{"compound": "ScZrTc", "space_group": "I4mm, No. 107", "method": "r²SCAN+rVV10", "remark": "the magnetic order is undecided", "total magnetic moment per atom [μ_B/atom]": 0.11}
{"compound": "IrSi3As3", "space_group": "Cm", "method": "r²SCAN+rVV10", "total magnetic moment per atom [μ_B/atom]": 0.00}